[r2SCAN+rVV10] amorphous SiO2 with 4.1 OH per nm², band of the rock of CH3 bonded to C (mixed with the skeletal bend at N bonded to two C and Hf; skeletal bend at Hf bonded to three N and O; the 3rd highest in wavenumber of 3 such; one mode per cell) at the reacting site before the step O-H* + O-Hf(NEtMe)3* → (O)2Hf(NEtMe)2* + HNEtMe (earlier: Hf(NEtMe)4 binds at O-H and loses NEtMe as HNEtMe), 1.5 nm² cell (remark: such values missed their lab check in r2SCAN+rVV10; one small patch, and a learned potential made the glass): harmonic vibrational frequency = 445 1/cm, ν̃_harm with H replaced by ²H = 394 1/cm
[rev-vdW-DF2] clean 2×1-reconstructed Si(001) surface, band of the Ge-Si stretch of SiH2 bonded to C and Ge (one mode per cell) at the reacting site after the step SiH3CH3(g) → SiH2CH3* + H* (at neighbouring atoms of two dimers in one row (bare Si and bare Ge)), in-plane cell area of 2.4 nm² (remark: the product may have lower forms): harmonic vibrational frequency = 337 1/cm
[PBEsol at r2SCAN's lattice] monoclinic HfO₂, Oᵢ-Si(Hf) associate, charge 0, at a 4-fold site of O, C1 symmetry, local vibrational mode: the highest of 2, mainly a stretch of O-O (remark: its lab check passed, but had no case like this): harmonic frequency = 947 1/cm
[r2SCAN] beta-Si₃N₄, P(Si)-Mg(Si) associate, charge -1, C1 symmetry, local vibrational mode: the 2nd highest of 4 found about its light atoms, mostly of atoms other than the defect's P (remark: further local modes may be missing): harmonic frequency = 1197 1/cm
[HSE06 at r2SCAN's lattice] 4H-SiC in P6₃mc, Oᵢ-P(C) associate, 4H polytype, charge -1, Cs symmetry, local vibrational mode: the only one found about its light atoms, mainly a stretch of Si-O (remark: the structure may be metastable in r2SCAN): harmonic frequency = 1025 1/cm